compound & space group & case & method & remark & unstable stacking fault energy γ$_{usf}$ with relaxation only normal to the slip plane [mJ/m²] \\
\hline
zinc(II) sulfide & F$\bar{4}$3m & 1/2[1$\bar{1}$0](111) slip, shuffle-type slip, 2×10²⁰ h⁺/cm³ of free carriers & LDA on r²SCAN geometries & not checked against measurements & 992 \\